[DFT (r2SCAN)] Ag (Fm-3m), In-Pd pair (In on Ag's site and Pd on Ag's site), 108-site supercell, 5.04 Å apart, on lattice sites 5.03 Å apart, sharing 2 host neighbours: closest Pd-Ag contact = 2.88 Å, distance of the palladium atom from its nominal lattice position = 0.01 Å